Computed values

compound & system & method & remark & principal ²⁷Al hyperfine coupling of smallest magnitude [MHz] & intermediate-magnitude principal value of the ²⁷Al hyperfine tensor [MHz] & largest-magnitude principal value of the ²⁷Al hyperfine tensor [MHz] \\
\hline
sapphire (Al$_2$O$_3$) & $\mathrm{H_{i}}$–$\mathrm{F_{O}}$ center, charge -1, spin 1/2, about C1 symmetry, nucleus: Al with 6 O at 1.79 to 2.00 Å, 3.22 Å from the atom with the most spin & HSE06 & this charge is never the stable one; the isotropic part lacks core polarization & 45.9 & 46.1 & 52.3 \\